Calculated properties

[rev-vdW-DF2] rhombohedral SbI3: mh* (harmonic average over directions) = 1.113 m_e
[GGA-PBEsol] beta-Fe2PO5, uniaxial strain ∥ [110]: -0.5%: total magnetic moment per atom = 0.00 Bohr magnetons per atom